PBEsol+D3(BJ) gives Cd(Al) in CuAlSTe (I2₁2₁2₁) (1 of 8 replaced) (remark: doubtful: it includes the strain energy of another functional's geometry) a substitution energy of 1.01 eV.
optB88-vdW predicts that In(Cd) in CsMg₂Cd₂As₃ (Pmmm) (1 of 8 replaced) (remark: doubtful: it includes the strain energy of another functional's geometry) has a substitution energy of 0.58 eV.
AM05 predicts that Hf substituting for Bi in SrAgBiSe3 (P21/m) (1 in 4) (remark: doubtful: it includes the strain energy of another functional's geometry) has a substitution energy of -1.69 eV.
DFT-HSE06 predicts that O(N) (next to 2 Mg, 3 Nb and 1 Sc) in MgScNb₂N₄ (P2/m) (1 of 16 replaced) (remark: doubtful: the cells may differ in a second way, such as a distortion that only some of them made, so their differences needn't come from the stated change) has a substitution energy of -3.15 eV.
DFT-HSE06 predicts that Bi(Mo) (3-fold site) in MoReS₃Te (Pm) (1 of 4 replaced) (remark: doubtful: it includes the strain energy of another functional's geometry) has a substitution energy of 4.15 eV.
DFT-r2SCAN gives Re(Mo) in MoNi₂Si₃ (R3m) (1 of 4 replaced) a substitution energy of 0.61 eV.
DFT-r2SCAN gives Sn(In) in AuAg₂In (I4̄m2) (1 of 8 replaced) a substitution energy of 0.42 eV.
r²SCAN+rVV10 predicts that Co substituting for Ni in Heusler LiNi2Ge (Fm-3m) (1 in 16) has a substitution energy of 0.53 eV.
DFT-r2SCAN gives In(Si) in Sc₅Si₃ (P6₃/mcm) (1 of 12 replaced) a substitution energy of 1.23 eV.
DFT-HSE06 gives Br(I) in RbSr₂O₆I (R3̄) (1 of 4 replaced) a substitution energy of 4.78 eV.
DFT-r2SCAN gives Al(Zn) (5-fold site) in CaPdZn₂Ge (C2) (1 of 10 replaced) a substitution energy of -0.35 eV.
DFT-PBEsol predicts that Zn(Cu) (site 1 of 4) in Cu₉Sn₂Sb (C2/m) (1 of 36 replaced) has a substitution energy of 0.22 eV.